First-principles data

WC run on AlZnCa4(1 1 0) slab [#123], 10.4 Å film (remark: doubtful: it includes the strain energy of another functional's geometry) finished: surface energy per unit area = 0.7 J/m^2
MACE-MPA-0 (machine-learned potential) run on ZnCuPt2Sc4(11-20) slab [#166], 6.9 Å film finished: surface energy per unit area = 1.1 J/m^2
HSE06 hybrid DFT run on Pt5Ge(1 1 0) slab [#12], 4.5 Å film (remark: doubtful: it includes the strain energy of another functional's geometry) finished: surface energy per unit area = 1.6 J/m^2
HISS run on Au3Ca2Sr(1 1 0) slab [#123], 12.9 Å film (remark: doubtful: it includes the strain energy of another functional's geometry) finished: surface energy per unit area = 0.6 J/m^2
r2SCAN meta-GGA run on ZnCd4Se2Te3(0 1 0) slab [#44], 8.8 Å film finished: surface energy per unit area = 0.3 J/m^2
r2SCAN meta-GGA run on PdCoRh2Sc4(10-10) slab [#166], 3.9 Å film finished: surface energy per unit area = 1.8 J/m^2
rVV10 run on SrLiP(11-20) slab [#194], 6.5 Å film (remark: doubtful: it includes the strain energy of another functional's geometry) finished: surface energy per unit area = 1.1 J/m^2
optB88-vdW run on ZnAgAuPt(1 1 0) slab [#99], 8.1 Å film (remark: doubtful: it includes the strain energy of another functional's geometry) finished: surface energy per unit area = 1.5 J/m^2
r2SCAN meta-GGA run on MnMgGe(1 0 0) slab [#129], 3.8 Å film (remark: doubtful: it includes the strain energy of another functional's geometry) finished: surface energy per unit area = 1.2 J/m^2
WC run on WV9(0 1 0) slab [#11], 6.3 Å film (remark: doubtful: it includes the strain energy of another functional's geometry) finished: surface energy per unit area = 2.9 J/m^2
vdW-DF2 run on Mg2CdZnO4 [I-42m], (100) surface, 11.8 Å film (remark: doubtful: it includes the strain energy of another functional's geometry) finished: surface energy per unit area = 2.3 J/m^2
SevenNet-0 (machine-learned potential) run on MoWNb2(1 1 0) slab [#216], 6.8 Å film finished: surface energy per unit area = 2.7 J/m^2